oxygen vacancy near the a-Al2O3/a-SiO2 interface, 2-coordinated site (all Si) in amorphous SiO2, 5.9 Å away from interface 1 / HISS (remark: one site in one model; one charge is only metastable; not converged with the cell's size; the same calculation in HSE06 missed its lab check) / Et − Ev (-1/-2), a-Al2O3 7.11 eV